{"formula": "W_Mo defect 2.4 Å beneath the Si-terminated hexagonal MoSi₂(101̄1) surface", "xc": "rev-vdW-DF2", "vertical position of W above the clean surface's outermost atoms [Å]": -2.37, "off-site displacement of W [Å]": 0.00, "nearest W–Si separation [Å]": 2.51, "Bader net atomic charge Q(W) [e]": 0.11, "largest shift in a host atom's position [Å]": 0.02}
{"formula": "substitutional W at a top-layer Si site of Ni/Si-terminated NiSi(111)", "case": "axis convention b < a < c", "xc": "rev-vdW-DF2", "remark": "a whole plane shifted sideways, so it may depend on the slab's size", "vertical position of W above the clean surface's outermost atoms [Å]": -0.17, "off-site displacement of W [Å]": 0.55, "nearest W–Ni separation [Å]": 2.36, "nearest W–Si separation [Å]": 2.52, "Bader net atomic charge Q(W) [e]": 0.46, "largest shift in a host atom's position [Å]": 0.78}
{"formula": "W-substituted Rh(111) (one host atom replaced in the top layer)", "xc": "rev-vdW-DF2", "vertical position of W above the clean surface's outermost atoms [Å]": -0.07, "off-site displacement of W [Å]": 0.07, "nearest W–Rh separation [Å]": 2.57, "Bader net atomic charge Q(W) [e]": 0.97, "largest shift in a host atom's position [Å]": 0.05}
{"formula": "substitutional W at a top-layer Si site of the Si-terminated NiSi₂(111) surface", "case": "W does not stay on-site when relaxed", "xc": "rev-vdW-DF2", "vertical position of W above the clean surface's outermost atoms [Å]": -2.23, "off-site displacement of W [Å]": 2.23, "nearest W–Si separation [Å]": 2.48, "nearest W–Ni separation [Å]": 2.76, "Bader net atomic charge Q(W) [e]": 0.19, "largest shift in a host atom's position [Å]": 0.29}
{"formula": "W_Ti point defect 4.2 Å beneath the Al-terminated (110) surface of γ-TiAl", "case": "orientation given in four-atom-cell notation", "xc": "rev-vdW-DF2", "vertical position of W above the clean surface's outermost atoms [Å]": -4.17, "off-site displacement of W [Å]": 0.01, "nearest W–Ti separation [Å]": 2.73, "nearest W–Al separation [Å]": 2.82, "Bader net atomic charge Q(W) [e]": -1.85, "largest shift in a host atom's position [Å]": 0.07}
{"formula": "one W-for-Si substitution 3.1 Å deep in PtSi(011) with Si termination", "case": "indexed with b < a < c, W off-site after relaxation", "xc": "rev-vdW-DF2", "remark": "a host atom moved far off its site", "vertical position of W above the clean surface's outermost atoms [Å]": -2.15, "off-site displacement of W [Å]": 1.14, "nearest W–Si separation [Å]": 2.50, "nearest W–Pt separation [Å]": 2.60, "Bader net atomic charge Q(W) [e]": 0.73, "largest shift in a host atom's position [Å]": 1.37}
{"formula": "W in place of one Si atom 3.8 Å below the Co/Si-terminated CoSi2(110) surface", "xc": "rev-vdW-DF2", "vertical position of W above the clean surface's outermost atoms [Å]": -3.74, "off-site displacement of W [Å]": 0.06, "nearest W–Co separation [Å]": 2.33, "nearest W–Si separation [Å]": 2.69, "Bader net atomic charge Q(W) [e]": 0.74, "largest shift in a host atom's position [Å]": 0.10}